Si(100)-(2×1), with one Cl on each dimer atom, etch step (*Ge)2(*GeCl)SiCl + HCl(g) → (*Ge)2SiCl2 + *GeHCl (HCl breaking the Si-Ge dimer bond; Ge in place of three of the site's Si neighbours), 1.18 nm² cell
functional: rev-vdW-DF2//r2SCAN+rVV10
remark: r2SCAN+rVV10 missed its lab check on barriers
intrinsic activation energy (relative to the adsorbed reactant): 1.62 eV
energy of the TS referenced to the separated reactants: 1.45 eV
Eb,rev: 1.32 eV

α-cristobalite SiO2(101) with 4.9 single Si-OH groups per nm², reaction Hf-O-H* + InMe3 → Hf-O-InMe2* + CH4 (next cycle's ligand exchange; following O-H* + HfCl4 → O-HfCl3* + HCl and then O-HfCl3* + H2O → O-HfCl2(OH)* + HCl and then O-HfCl2(OH)* + H2O → O-HfCl(OH)2* + HCl and then O-HfCl(OH)2* + H2O → O-Hf(OH)3* + HCl; the grafted Hf is bonded to one O and one OH of the surface), 1.63 nm² slab cell
functional: ωB97M-V//r2SCAN+rVV10
remark: r2SCAN+rVV10 missed its lab check on barriers
activation barrier from the adsorbed state: 0.87 eV
apparent barrier referenced to separated reactants: -0.07 eV
energy barrier of the reverse surface reaction, from adsorbed products: 1.49 eV
maximum uphill energy along the full pathway through desorption, from any state to any later one: 0.87 eV